Calculated properties

crystal & space group & functional & largest sphere-integrated spin magnetic moment [Bohr magnetons] \\
\hline
Sc$_{14}$HfIn & No. 123 & r2SCAN & 0.75 \\
Gd3BiO4Br4 & Amm2 & r2SCAN+rVV10 & 6.86 \\
MgFePd$_{4}$Ga$_{2}$ & No. 123 & r2SCAN & 3.29 \\
HfCoZn2 & Pmmn & r2SCAN & 1.22 \\